Computed values

layered hexagonal (held flat) ZnO with Na on 4.17% of the cation sites and Y on 4.17% of the cation sites, stress-free, one quasi-random Zn44Na2Y2O48 cell by DFT-LDA (remark: the same calculation in HSE06 missed its lab check) => theoretical E_gap (counting any defect levels) 1.0 eV
bilayer of BiTeCl (Te-Bi-Cl from the bottom) on BiTeCl (Cl-Bi-Te from the bottom) in AcB CbA stacking, stacking order: bottom → top, anions: uppercase by optB86b-vdW (remark: not checked against measurements) => theoretical E_gap 1.4 eV
wurtzite ZnO with Cd on 25% of the cation sites, (0001) film at 0% biaxial strain, one quasi-random Zn36Cd12O48 cell, lowest unconstrained path found for polarization reversal in 48 formula units by HSE06 on r²SCAN+rVV10 geometries => theoretical E_gap (at the transition state) 2.0 eV
Sr/Si co-doped zinc-blende AlN (16.7% Sr and 16.7% Si, as fractions of cation sites), zero external stress, random alloy modelled by one Al32Sr8Si8N48 SQS by r2SCAN meta-GGA (remark: the same calculation in HSE06 missed its lab check) => theoretical E_gap (counting any defect levels) 2.4 eV